PbNb2O6 [C2/c]
functional: HSE06 hybrid DFT
formation energy: -2.4 eV/atom

Y₂Se₃ [#206]
functional: HSE06 hybrid DFT
computed band gap: 2.7 eV

LuAl3C3 [P63/mmc]
functional: the study of doping limits (r²SCAN, against HSE06's band edges)
n-type doping limit below the conduction-band bottom: -1.04 eV
p-type doping limit above the valence-band top: -0.20 eV
higher doping limit: -0.20 eV

Ba19In9N9 [C2/m]
functional: r²SCAN+rVV10
shear modulus: 13 GPa
Young's modulus: 33 GPa

Al₄CaBaO₈ [#44]
functional: HSE06 hybrid DFT
computed least direct gap: 6.67 eV
computed band gap with spin-orbit coupling: 6.33 eV
density: 3.72 g/cm³
energy above competing phases: -9 meV/atom

Re₃Y₂Si₅ [#128]
functional: r2SCAN meta-GGA
computed band gap: 0.0 eV
experiment: band gap 0 eV (Fe3Sc2Si5 type, a metal, no gap)

Ag₃PO₄ [#218], (110) surface plane
functional: r2SCAN meta-GGA
remark: may be polar
surface energy: 0.7 J/m2

PtTh4Te4 [P4/mcc]
functional: r2SCAN meta-GGA
formation energy: -1.2 eV/atom

WTa₄ [#87], (121) surface plane
functional: r2SCAN meta-GGA
surface energy: 2.8 J/m2

AlCu₂Ni₂La [#65]
functional: r2SCAN meta-GGA
density: 7.34 g/cm³
energy above competing phases: 32 meV/atom
cohesive energy: 4.44 eV/atom
states at Fermi level: 0.58 per eV per atom

SnCaLi₂O₄ [#121]
functional: HSE06 hybrid DFT
computed least direct gap: 4.54 eV

GdOHS [#11]
functional: r2SCAN meta-GGA
volume: 16 Å³/atom

InAg₆Mg₂ [#139]
functional: r2SCAN meta-GGA
net magnetic moment: 0.0 μB/atom

NiBi₂O₆ [#136], (100) surface plane
functional: r²SCAN+U
surface energy: 1.1 J/m2

Ta₂Te [#164], spin-unpolarized
functional: r²SCAN+rVV10
volume: 22 Å³/atom

MoV₈Y₇O₃₂ [#5]
functional: r²SCANh
remark: the magnetic order is undecided
largest atomic moment: 1.10 μB
magnetisation: 0.02 T